Computed values

Compound; System; Theory; Remark; Result
bare Ru(0001); "reaction AcOH → C2H3O2* + H* (by C-H scission; AcOH = acetic acid), 1.01 nm² cell"; RPBE//r2SCAN+rVV10; r2SCAN+rVV10 missed its lab check on barriers; "activation barrier (from the adsorbed state) 1.09 eV; transition-state energy (relative to the separated reactants) 0.88 eV"
EtSH adsorbed on α-quartz SiO2(0001) with 9.7 geminal silanols per nm²; 0.70 intact molecules per nm²; HSE06-D3//r2SCAN+rVV10; the same calculation in r2SCAN+rVV10 missed its lab check; adsorption energy (negative if bound) -0.44 eV
O interstitial defect in amorphous InGaZnO4, cooling rate = 3 K/ps; local structure when q = 0: peroxide unit, O–Ga/O–In = 1.92/2.22 Å for one O and 1.94/2.14 Å for the other; HSE06 hybrid DFT; "a learned potential made the glass; not checked against measurements, and a related check on crystals missed; the RPA puts such levels lower in energy; one site in one model"; transition level below conduction band (0/-2) 0.63 eV
monoclinic HfO2; O(i)-H(i) complex, defect charge 0, electron spin 1/2, point symmetry ~C1; r2SCAN on HSE06 geometries; this charge is never the stable one; "net spin on all the H atoms 0.00 electrons; net spin on all the Hf atoms -0.02 electrons; net spin on all the O atoms 1.01 electrons"